{"formula": "NaInSe2", "sg": "R-3m", "case": "(11-20) surface, 4.0 Å film", "xc": "PBEsol", "ionization potential (IP) [eV]": 5.64}
{"formula": "trigonal Al3N2As", "sg": "P3m1, No. 156", "case": "neutral Al self-interstitial (Al(i)), relative to the pure elements, supercell of 48 atoms", "xc": "MS-B86bl", "remark": "doubtful: it includes the strain energy of another functional's geometry", "E_form [eV]": 2.71}